DFT results

Calculations on the (110) surface of MnZn (Pm-3m) (17.0 Å film) with WC (remark: not the ground state) yield a density of states within about 0.2 eV of the Fermi level of 0.696 states/eV per atom, a spin polarisation near the Fermi level of -42.66 % and a largest spin moment on one atom of 3.488 μB.
With DFT-LDA, we obtain for a nanosheet of SnVSe$_4$ (P2/m) (2 layers) a density of states within about 0.2 eV of the Fermi level of 0.494 states/eV per atom, a spin polarisation near the Fermi level of 45.96 % and a largest spin moment on one atom of 1.084 μB.
With DFT-LDA, we obtain for a nanosheet of MoNbSe$_4$ (Cm) (2 layers) a density of states within about 0.2 eV of the Fermi level of 0.652 states/eV per atom.
With GGA-PBE, we obtain for the (010) surface of WVO4 (Cmmm) (6.9 Å film) a density of states within about 0.2 eV of the Fermi level of 0.520 states/eV per atom, a spin polarisation near the Fermi level of 32.07 % and a largest spin moment on one atom of 1.312 μB.
Calculations on NiSiAs(110) (F$\bar{4}$3m) (5.9 Å film) with r²SCAN yield a density of states within about 0.2 eV of the Fermi level of 0.391 states/eV per atom.
Calculations on LiInO(110) (P4/mmm) (4.1 Å film) with DFT-LDA yield a density of states within about 0.2 eV of the Fermi level of 0.190 states/eV per atom.
With r²SCAN, we obtain for NbTiCN(110) (P4/mmm) (6.5 Å film) a density of states within about 0.2 eV of the Fermi level of 0.374 states/eV per atom.
With GGA-PBE, we obtain for PdPtGeSi(100) (Pmn2$_1$) (3.6 Å film) a density of states within about 0.2 eV of the Fermi level of 0.573 states/eV per atom.
With GGA-PBE, we obtain for a nanosheet of NbSSe (R3m) (3 layers) a density of states within about 0.2 eV of the Fermi level of 0.885 states/eV per atom.
Calculations on a thin (110)-oriented layer of FeTiSb (about 8 Å thick) with PW91 yield a density of states within about 0.2 eV of the Fermi level of 0.785 states/eV per atom, a spin polarisation near the Fermi level of -32.84 % and a largest spin moment on one atom of 1.651 μB.
With GGA-PBE, we obtain for a sheet of NbOSe (P63mc) (1 layer) a density of states within about 0.2 eV of the Fermi level of 1.210 states/eV per atom.
With GGA-PBE, we obtain for MoSnS$_2$Se$_2$ (Pm) a density of states within about 0.2 eV of the Fermi level of 0.358 states/eV per atom.
Calculations on TiP-type hafnium monophosphide(11$\bar{2}$0) (9.1 Å film) with r²SCAN+D3(BJ) yield a density of states within about 0.2 eV of the Fermi level of 0.458 states/eV per atom.
With GGA-PBE, we obtain for a (100) film of TiGa3 (about 8 Å thick) a density of states within about 0.2 eV of the Fermi level of 0.725 states/eV per atom.
Calculations on TaZrN$_2$ (C2/m) with GGA-PBEsol yield a density of states within about 0.2 eV of the Fermi level of 0.323 states/eV per atom.
With DFT-LDA, we obtain for a nanosheet of CdI2-type iridium ditelluride (1 layer) a density of states within about 0.2 eV of the Fermi level of 0.874 states/eV per atom.